## AlV8N9 (R-3m)
r²SCAN results
bulk elastic modulus: 346 GPa